First-principles data

Mo(110), with half a layer of O in threefold hollows (2×1), band of the umbrella of CH3 bonded to Si (3 modes per cell) at the reacting site after the step SiMe3(NMe2) → SiMe3* + NMe2*, 1.1 nm² cell / PBEsol (remark: such values missed their lab check in r2SCAN+rVV10; the product may have lower forms) / intensity-weighted average harmonic wavenumber 1213 cm⁻¹
amorphous indium zinc oxide with an atomic In:Zn ratio of 2:1, O atom (bonded to 3 In and 1 Zn; 2.87 Å from the defect) at an O vacancy (charge +2; the missing O was bonded to 4 In; nearest metals In at 2.3 Å, In at 2.4 Å, In at 2.5 Å, In at 2.8 Å and Zn at 3.4 Å) / LAK on r2SCAN geometries (remark: such values missed their lab check; a learned potential made the glass) / ¹⁷O quadrupolar coupling constant C_Q -3.36 MHz
reaction Ru(CH2C(CH)CH2)(CO)3* → Ru(CO)3* + CH2C(CH)CH2* on Ru(0001) precovered with 12.6 O per nm², 1.59 nm² surface supercell / RPBE//rev-vdW-DF2 (remark: the barrier may be too high, as the path starts above the reactants' lowest state; it binds differently on the clean surface; the clean surface's cell may differ in width; the clean surface's value is doubtful) / ΔE_TS relative to the clean surface (gas-phase reference for both) 5.18 eV
Si vacancy with added 2 H near the interface of SiO2 on the polar faces of 4H-SiC, d = 0.7 Å into 4H-SiC, interface 1: SiO2/Si-face 4H-SiC(0001) / HSE06 (remark: one site in one model; not checked against measurements) / E_B (positive = exothermic binding) from 2 atomic H, same charge -2 on both sides of the reaction 8.61 eV / binding energy (positive if bound) relative to 2 free H atoms (Fermi level at the CBM of 4H-SiC) 8.31 eV
amorphous-phase GeS2, reaction Ge-S + NH3 → Ge-NH2 + H-S of one molecule with one Ge-S bond, host alone without the guest molecule, one representative 2.22 Å bond in a 100° Ge–S–Ge linkage, with 4 S ligands on the Ge to be attacked and 2 Ge on the leaving S / r2SCAN+rVV10 (remark: a learned potential made the glass) / Bader atomic charge Q of the attacked germanium centre 1.38 e / Bader charge on the leaving S atom -0.67 e
MgZn3Se4 (P-43m), Ir on Mg's site, an ordered alloy, with the pure elements as reservoirs / HSE06 (remark: a hybrid suits this metal reservoir poorly; not checked against measurements) / defect formation energy with E_F halfway between the VBM and CBM 4.28 eV / defect charge state q (E_F at midgap) 0.00 e / formation energy in the +2 charge state with the Fermi level at the valence band maximum 3.13 eV / formation energy in the +1 charge state with the Fermi level at the valence band maximum 3.42 eV / formation energy in the 0 charge state with the Fermi level at the valence band maximum 4.28 eV / formation energy in the -1 charge state with the Fermi level at the valence band maximum 6.61 eV
tungsten mononitride (WN) (Pm-3m), Nb substitutional on W, chemical potentials bounded by the elemental phases or spontaneous vacancy formation, competing compounds not considered / PBEsol on r2SCAN geometries (remark: not checked against measurements) / dissolution energy of Nb from bulk Nb (W-rich) -0.79 eV / dissolution energy of Nb from bulk Nb (N-rich) -1.88 eV
the gas-phase reaction Ti(NHMe)(OMe)3 → Ti(OMe)3 + NHMe / PBE0-D3(BJ) (remark: not checked against measurements) / entropy change of the reaction at 298 K and 1 bar 178 J/(mol K)
3C-silicon carbide (F-43m), vanadium substitutional on C, charge state +1, 2 unpaired electrons, off-site V resembling a vacancy-interstitial pair, free-carrier scattering neglected, defect concentration 1 × 10²⁰ cm⁻³ / r2SCAN + T-matrix and Boltzmann transport (remark: this method missed its lab check on dopants that give free carriers; the defect's scattering is probably a little low; leaves out scattering by the defect's spin or reorientation) / ⟨τ_ph-def⁻¹⟩ at 2 THz (IFC perturbation only) 0.90 ns⁻¹ / ⟨τ_ph-def⁻¹⟩ at 3 THz (IFC perturbation only) 9.0 ns⁻¹ / ⟨τ_ph-def⁻¹⟩ at 4 THz (IFC perturbation only) 190 ns⁻¹ / ⟨τ_ph-def⁻¹⟩ at 6 THz (IFC perturbation only) 170 ns⁻¹ / ⟨τ_ph-def⁻¹⟩ at 8 THz (IFC perturbation only) 200 ns⁻¹ / ⟨τ_ph-def⁻¹⟩ at 12 THz (IFC perturbation only) 160 ns⁻¹
iridium (Ir) (Fm-3m), decohesion at a (111) layer of bismuth atoms substituting for iridium, Bi areal density 3.91 nm⁻², i.e. 1 per 4 in-plane primitive cells, uncharged cell, interlayer spacing 2.22 Å at the cut / PBEsol on rescaled r2SCAN geometries (remark: the same calculation in r2SCAN missed its lab check) / segregation energy per Bi atom from the bulk to the relaxed fracture surface (negative for an embrittler) -3.52 eV / relative change in relaxed work of separation with respect to the pure crystal -41.7 %
aqueous Si–N cleavage of the Si(NH2)2F-N(SiH3)2 cluster model of SiN_x with water as the reactant and NH3 as the promoter, associative attack at 1 molar etchant, with 3 more water molecules included explicitly / LC-ωPBE-D3(BJ)/SMD//B3LYP-D4 (remark: this method missed its lab check) / relative free energy of the product complex (PC) at 25 °C, with the sum of the isolated reactants set to zero -38.7 kJ mol⁻¹
added nitrogen atom in amorphous Ta4N, in one cell, at the highest saddle of the easiest endless path, with nearby atoms Ta 1.96, Ta 2.00, Ta 2.20, Ta 2.26, Ta 2.31 Å away / r²SCAN (remark: a learned potential made the glass) / q_Bader(N) -1.69 e / approximate partial volume of N 7.6 Å3 / max. host atom displacement (Ta moves most) 0.32 Å
slab of Si0.5Ge0.5(100)-(2×1) with one Cl at each end of every surface dimer, one impact of a neutral 25 eV Kr atom, normal-incidence trajectory, lateral offset 0.53 Å from Cl (2.0 Å above top) and 1.22 Å from Ge (at top), T = 0 K, depths from the top host atom (positive into the slab) / r2SCAN molecular dynamics (remark: one trajectory, not a mean) / projectile KE after 61.5 fs 4.26 eV / projectile KE after 82.9 fs 3.55 eV / projectile KE after 187 fs 0.54 eV / projectile KE after 313 fs 0.55 eV / projectile KE after 397 fs 0.83 eV / projectile KE after 523 fs 1.01 eV
stibnite Sb2S3 (Pnma), Cr on Sb's site, on the 4c site with 5 S neighbours at a mean 2.70 Å / HSE06 (remark: less sure for a partly filled d or f shell; a charge may not be stable; this method missed its lab check) / transition level ε(3−/2−) measured from the VBM 1.83 eV / transition level ε(3−/2−) measured down from the CBM 0.01 eV
vanadium trialuminide (VAl3) (I4/mmm), D022 structure, [100] tensile loading, all other stress components relaxed to zero / r²SCAN (remark: run without spin, though a magnetic state lies lower at the highest stress) / smallest Christoffel matrix eigenvalue ρv² over all directions at 10% tensile strain 44.7 GPa / smallest Christoffel matrix eigenvalue ρv² over all directions at 12.5% tensile strain 30.1 GPa
rutile tin dioxide, Hg substitutional on Sn, spin state with total moment 1 μB for defect charge -1 and 0 μB for defect charge -2 / DD-r2SCAN / transition level ε(2−/1−) measured from the VBM 2.63 eV / transition level ε(2−/1−) measured down from the CBM 1.36 eV
(111)-oriented germanium passivated with one hydrogen atom on each topmost atom, ordered monolayer of the alkene C6H12 (Ge-H* + R-CH=CH2 → Ge-CH2CH2R*, R = butyl), Γ = 4.81 molecules nm⁻², 2/cell / optB88-vdW on rev-vdW-DF2 geometries (remark: this kind of calculation missed its lab check; such changes were mostly too negative) / work function shift relative to the uncoated surface, from the vacuum potential step in the absence of band bending -0.88 eV
anatase TiO2(001) with 10.9 HBr per nm² adsorbed on the clean surface, removal of one surface atom as TiBr4(g), surface unit cell of 1.28 nm² / r2SCAN+rVV10 (remark: not checked against measurements; a lower structure may exist; a rebuilt layer, which a real surface needn't reach; an upper bound; the starting surface has a lower form) / energy required for removal at the least strongly held site found, any ligands being taken from the surface 1.20 eV
RuAl (Pm-3m), Cd migration by the vacancy mechanism, on Ru's site, paired with a vacancy of Ru / r²SCAN / QTAIM charge of Cd in the ground-state configuration -0.50 e / magnetic moment of Cd in the lowest-energy state 0 Bohr magnetons / relaxation volume in the lowest-energy state 5.5 Å3 / minimum Cd-Al distance in the ground state 2.74 Å / minimum Cd-Ru distance in the ground state 2.89 Å
wurtzite-phase Ga0.67Sc0.33N (0001) layer between two grounded Zr-terminated ZrB2 (0001) contacts, 8 cation layers, chemically ordered alloy with zigzag chains of the minority cation, AlB2-structured ZrB2 strained to fit the film, single ferroelectric domain / r2SCAN+rVV10 (remark: the same calculation in HSE06 missed its lab check; an interface reacted; carriers spilled into the film in r2SCAN+rVV10, so barriers and fields reflect a pinned band edge, not the interface) / electron Schottky barrier height with polarization pointing away from the interface -0.29 eV / electron injection barrier at the electrode to which the polarization points 1.71 eV / Schottky barrier for holes Φ_Bp (P away from the contact) 3.77 eV / p-type SBH (polarization into the interface) 1.78 eV
Ti–CH3CH(CH3)O bond scission in surface-bound Ti(CH3CH(CH3)O)4, yielding Ti(CH3CH(CH3)O)3* and CH3CH(CH3)O*, on the Si-terminated (111) facet of C54-phase TiSi2 with 7.7 coadsorbed Cl atoms per nm², 1.82 nm² surface supercell / harmonic transition-state theory on rev-vdW-DF2 (remark: this method missed its lab check on clean surfaces' barriers; the surface itself rearranges; the layer rearranges into a higher form than its reference, and a lower one may exist; may include a further rebuilding of the surface; any barrier to entering the layer is left out; may be too fast, as any rise to the separated fragments isn't counted) / log10 of the reactive sticking coefficient at 300 °C, neglecting site blocking by the layer -12.5
amorphous indium gallium oxide with an atomic In:Ga ratio of 3:1, Ga atom (bonded to 4 O; 2.99 Å from the defect) at an O vacancy (charge 0; the missing O was bonded to 3 In; nearest metals In at 1.6 Å, In at 2.2 Å, In at 2.6 Å, In at 2.8 Å and Ga at 3.0 Å) / HSE06 on r2SCAN geometries (remark: such values missed their lab check; a learned potential made the glass) / nuclear quadrupole coupling constant C_Q of ⁷¹Ga 8.3 MHz
triniobium aluminide (Nb3Al) (Pm-3n), Cl at a vacancy of Nb near Nb on Al's site / PBEsol (remark: not checked against measurements; the lattice has imaginary phonons in one or more functionals; may not be converged with the cell's size; may depend on the cell's size) / formation energy relative to the Cl_Al substitution -0.72 eV
vaporization of solid HgI2 to HgI2(g), layered, space group P42/nmc, Z = 8 per primitive cell / r2SCAN-D4//rev-vdW-DF2 (remark: the same calculation in rev-vdW-DF2 missed its lab check on differences between like compounds) / E_sub (no ZPE or thermal corrections) 78.3 kJ mol⁻¹ / enthalpy of sublimation at 298 K 74.7 kJ mol⁻¹ / static sublimation energy (D4 dispersion term only) 30.5 kJ mol⁻¹
wurtzite gallium nitride (P6_3mc), Ru interstitial defect, q = 0 / r²SCAN (remark: the ground state's spin is unsure) / average Bader charge of 2 Ga atoms 2.7 Å from the defect center 1.60 e / average Bader charge of 2 N atoms 3.0 Å from the defect center -1.60 e / atoms-in-molecules (AIM) charge of one nitrogen atom 3.4 Å from the defect's center -1.61 e / atoms-in-molecules (AIM) charge of one gallium atom 3.5 Å from the defect's center 1.61 e / average Bader charge of 2 N atoms 3.5 Å from the defect center -1.60 e / atoms-in-molecules (AIM) charge of one gallium atom 3.7 Å from the defect's center 1.63 e
reaction Al(CH3CH(CH2)CH3)(EtCp)* → Al(EtCp)* + CH3CH(CH2)CH3* on Al-terminated Ni2Al3(10-11) / r2SCAN+rVV10//rev-vdW-DF2 (remark: this method puts whole depositions too far uphill; an adsorbate's ring lies on the surface, and has nearly left its metal) / Δ_rE for separately adsorbed species -0.42 eV
alpha-alumina, complex of a F substitutional on O and a C substitutional on O, charge 0, spin 1/2, about C1 symmetry, nucleus: O with 4 Al at 1.84 to 1.97 Å, 2.86 Å from the atom with the most spin / HSE06 / principal component of A(¹⁷O) with the smallest absolute value -9.83 MHz / ¹⁷O A-tensor eigenvalue of intermediate magnitude -9.88 MHz / largest-magnitude principal value of the ¹⁷O hyperfine tensor -19.8 MHz / core spin-polarisation contribution to A_iso(¹⁷O) 2.31 MHz
W on the Hf sublattice at the 180° domain boundary on (100) in polar orthorhombic HfO2 (Pca2_1, No. 29), defect at (0, 0, 0) of the nonpolar prototype cell, charge state +2, one per 51 Å² of a wall that preserves the tetragonal pattern and polar-layer registry / PBEsol on r2SCAN+rVV10 geometries (remark: not checked against measurements; the fixed cell favours places midway through a step; uncorrected for its images' field, which can attract the wall) / domain-wall binding energy of the defect (positive = bound) 0.095 eV
third transition state for neutral hydrolysis of the Si-O bond of SiF3-OSi(OH)3, a cluster model of SiO2, in pure water, 2 further explicit waters, in pure water, associative path; at this point: H transfer / B3LYP-D4/C-PCM / d(Si–O) for the bond to the leaving group 1.822 Å / unsigned wavenumber of the imaginary mode 544 cm⁻¹
amorphous Ga-Zn oxide (Ga:Zn = 5:1), O atom (bonded to 3 Ga; 3.05 Å from the defect) at an O vacancy with one H 4.0 Å away (charge +1; as H on metal; the missing O was bonded to 3 Ga; the metals nearest to the vacant site are Ga at 1.7 Å, Ga at 2.1 Å, Ga at 2.4 Å, Ga at 3.0 Å and Ga at 3.4 Å) / HSE06 on r2SCAN geometries (remark: such values missed their lab check; a learned potential made the glass; includes a lasting rearrangement of the glass) / ¹⁷O quadrupolar coupling constant C_Q 6.53 MHz
amorphous In-Ga-Zn oxide (In:Ga:Zn = 1:3:6), Zn atom (bonded to 4 O at 1.93 to 2.00 Å), defect-free, quenched sample 8 / HSE06 on r2SCAN geometries (remark: such values missed their lab check; a learned potential made the glass) / QCC C_Q for Zn-67 12.8 MHz
the reactant complex of the gas-phase silylation Ir(acac)(CO)2 + Si2Cl6 → Ir(SiCl3)(CO)2 + SiCl3OC(CH3)(CHC(CH3)(O)), singlet; acac: acetylacetonate / ωB97M-V//ωB97X-D3(BJ) (remark: not checked against measurements) / H(298 K) − ΣH(free reactants, 298 K) -26.6 kJ mol⁻¹